Calculated properties

1. FeSeTe3Ti2 in Cm: PET-OMat-S (machine-learned potential) bulk modulus K 40 GPa
2. Co2Fe3Ni in Cmmm, +3% uniaxial strain along [100], other dimensions held: DFT-PBEsol net magnetic moment μ 2.0 Bohr magnetons per atom
3. GeN4Si2 in Pm, at 5 GPa: GFN1-xTB (tight binding) volume 11 A^3/atom
4. fcc Fe in Fm-3m: DFT-PBE (remark: not the ground state) single-crystal elastic constant C12 148.1 GPa, single-crystal elastic constant C44 182.0 GPa, maximum site-projected spin moment 1.039 μB [observed: C12 122 GPa (γ (fcc), single crystal, 1428 K, adiabatic, approximate), C44 77 GPa (fcc, 1428 K), ordered moment 0.7 μB (γ, for Fe, neutron diffraction)]